{"formula": "K2MnP2S6", "sg": "P21/c", "xc": "r2SCAN+rVV10 and HSE06", "electronic contribution to the dielectric constant": 4.04, "ionic permittivity": 4.20, "index of refraction": 2.01, "optical birefringence": 0.251, "sub-gap reflectivity R": 0.113, "electronic contribution to the polarizability [Å³ per formula unit]": 31.9}
{"formula": "Ga3AlSe4", "sg": "P63mc", "xc": "r2SCAN and r2SCAN+rVV10", "electronic contribution to the dielectric constant": 6.58, "ionic permittivity": 2.00, "index of refraction": 2.56, "optical birefringence": 0.340, "sub-gap reflectivity R": 0.193, "electronic contribution to the polarizability [Å³ per formula unit]": 30.6}
{"formula": "Mg2HgCdS4", "sg": "I-42m", "xc": "DFT-r2SCAN", "electronic contribution to the dielectric constant": 5.02, "ionic permittivity": 4.32, "index of refraction": 2.24, "optical birefringence": 0.029, "sub-gap reflectivity R": 0.146, "electronic contribution to the polarizability [Å³ per formula unit]": 26.4}
{"formula": "Zr2TiSnO8", "sg": "P2", "xc": "DFT-HSE06", "electronic contribution to the dielectric constant": 4.58, "index of refraction": 2.14, "optical birefringence": 0.097, "sub-gap reflectivity R": 0.132, "electronic contribution to the polarizability [Å³ per formula unit]": 18.4}
{"formula": "Zn3InAlO6", "sg": "R3m", "xc": "DFT-HSE06", "electronic contribution to the dielectric constant": 3.58, "index of refraction": 1.89, "optical birefringence": 0.021, "sub-gap reflectivity R": 0.095, "electronic contribution to the polarizability [Å³ per formula unit]": 13.9}
{"formula": "YInF6", "sg": "Fm-3m", "xc": "DFT-r2SCAN", "remark": "has imaginary modes", "electronic contribution to the dielectric constant": 1.94, "ionic permittivity": 3.60, "index of refraction": 1.39, "optical birefringence": 0.000, "sub-gap reflectivity R": 0.027, "electronic contribution to the polarizability [Å³ per formula unit]": 8.72}
{"formula": "MoTeSe", "sg": "R3m", "xc": "DFT-HSE06", "electronic contribution to the dielectric constant": 14.1, "index of refraction": 3.75, "optical birefringence": 1.434, "sub-gap reflectivity R": 0.335, "electronic contribution to the polarizability [Å³ per formula unit]": 13.4}
{"formula": "In2Si2O7", "sg": "Fd-3m", "xc": "DFT-r2SCAN", "electronic contribution to the dielectric constant": 3.89, "ionic permittivity": 14.3, "index of refraction": 1.97, "optical birefringence": 0.000, "sub-gap reflectivity R": 0.107, "electronic contribution to the polarizability [Å³ per formula unit]": 12.3}